Calculated properties

crystal; symmetry; method; remark; result
Fe3Se; Cmcm; hybrid DFT (HSE06); doubtful: the run may have ended in a false, metastable or unconverged electronic or spin state; lowest optical phonon at the zone centre (negative if imaginary) -388.0 cm⁻¹
In4NAs2Bi; R3m; DFT (PBEsol); -; "density of states within about 0.2 eV of the Fermi level 0.185 states/eV per atom; shear modulus (Hill average) 16.78 GPa; Young's modulus (Hill average) 45.61 GPa; elastic constant C11 74.98 GPa; elastic constant C12 42.75 GPa; elastic constant C13 37.64 GPa"